DFT results

PBEsol gives Nb₃TiC₂N₂ (Pmm2) (in the Nb₃VC₂N₂ lattice) an electron-phonon coupling constant λ of 1.103 and an electrons' mean free path at 300 K of 2.789 nm.
r²SCAN predicts that ZnGa₂SnN₄ (Pmm2) has a formation energy of -0.30 eV per atom.
HSE06 gives RbCaIrH₆ (F4̄3m) a volume of 12.9 Å³ per atom.
r²SCAN gives Cs₂HfF₆ (caesium hexafluorohafnate) (P3̄m1) a lattice constant a of 6.382 Å, a lattice constant c of 4.984 Å, a density of 5.274 g/cm³ and a mean distance to the nearest neighbour of 2.250 Å. In experiments on it, a = 6.39, c = 5 Å (hexagonal, powder, X-ray diffraction card).
PBEsol gives Ta₂NbOs₃Rh₆ (C2/m) a formation energy of -0.41 eV per atom.
PBEsol predicts that AgCuIn₂Se₄ (I4̄) (shear strain of +1.5% between the [001] and [100] directions) has a lowest optical phonon at the zone centre (negative if imaginary) of 39.59 cm⁻¹.
HSEsol predicts that GaAlBN₃ (Imm2) has a computed smallest direct gap of 4.649 eV and a hole mass (harmonic mean over directions) of 0.626 m_e.
HSE06 predicts that CuIn (P63/mmc) (+3% uniaxial strain along [1-100], other dimensions held) has a lowest optical phonon at the zone centre (negative if imaginary) of 89.58 cm⁻¹.
PET-OMat-S+D3(BJ) (machine-learned potential) predicts that Sb₃ScSe₂S₂Te₂ (Cm) has a shear modulus (Hill average) of 21.94 GPa, a Young's modulus (Hill average) of 55.50 GPa and a Poisson's ratio (Hill average) of 0.265.
PBEsol predicts that Ca3W2N6 (I4/mmm) has a density of states within about 0.4 eV of the Fermi level of 0.094 states/eV per atom.
PBEsol predicts that ScHfNbO6 (P-31c) has a formation energy of -3.17 eV per atom.
PBEsol predicts that Na₂MnGeS₄ (I4̄) has a formation energy of -0.76 eV per atom.
LDA predicts that Ta3Nb2N5 (P-6m2) has a density of states within about 0.2 eV of the Fermi level of 0.081 states/eV per atom.
PBEsol gives WCuAl₄ (P4/mmm) a bulk modulus of 110 GPa.
optB88-vdW predicts that BaPtAs₂ (P2/m) has a density of states within about 0.2 eV of the Fermi level of 0.129 states/eV per atom.
LDA gives Sr2PtAuZn2Si4 (C222) a density of states within about 0.4 eV of the Fermi level of 0.285 states/eV per atom.
SCAN predicts that cubic Laves phase Be₂Cu has a formation energy of -0.20 eV per atom.
PBEsol gives TiPtAu (P4/nmm) a resistivity times mean free path, ρλ (along c) of 24.01 10⁻¹⁶ Ω m².
PBEsol predicts that Rb₂HfCl₄Br₂ (I4/m) has a static dielectric constant of 7.2.
r²SCAN gives zincblende indium(III) phosphide (F4̄3m) (shear strain of +3.6% between the [110] and [001] directions) a mean distance to the nearest neighbour of 2.544 Å, a shortest distance from In to its first shell of neighbours of 2.544 Å and a longest distance from In to its first shell of neighbours of 2.573 Å.
r²SCAN predicts that SrAg5 (P6/mmm) (+3% biaxial strain in the (11-20) plane, other dimensions held) has a mean distance to the nearest neighbour of 2.951 Å, a shortest distance from Ag to its first shell of neighbours of 2.844 Å and a longest distance from Ag to its first shell of neighbours of 2.933 Å.
LDA predicts that HfZnGa₂ (P4/mmm) has an elastic Debye temperature of 357.9 K.
HSE06 gives Ga₇P₃As₂Sb₂ (R3m) a computed band gap of 0.31 eV.
LDA gives Cs₂AuI (P4/mmm) a volume of 36.2 Å³ per atom.
PBEsol+SOC predicts that SnSi₃ (P4̄m2) (P = 0.5 GPa) has a lowest optical phonon at the zone centre (negative if imaginary) of 85.24 cm⁻¹.
r²SCAN gives Nb₆C₃N₂ (C2/m) a volume of 12.0 Å³ per atom.
PBEsol gives SiTeS (I2₁2₁2₁) an electron effective mass of 0.40 electron masses.
r²SCAN predicts that Cu₄ZrS₄ (I4̄2m) (under biaxial strain of -1.6% in the (110) plane) has a lattice constant a of 5.537 Å, a lattice constant c of 10.57 Å, a density of 4.857 g/cm³, a mean distance to the nearest neighbour of 2.298 Å, a shortest distance from Zr to its first shell of neighbours of 2.386 Å and a longest distance from Zr to its first shell of neighbours of 2.403 Å.
rVV10 gives LiGeAs (R3̄m) a bulk modulus of 39 GPa.
PBEsol gives GaAl₂BSb₄ (P3m1) a volume of 26.1 Å³ per atom.
HSE06 gives Mg₅SSe₄ (I4/mmm) (under biaxial strain of +1.5% in the (001) plane) a computed band gap of 2.70 eV.
HSE06 predicts that NaAlSe₂ (C2/c) (under biaxial strain of +0.8% in the (001) plane) (remark: without LO-TO splitting) has a highest zone-center phonon of 429 cm⁻¹.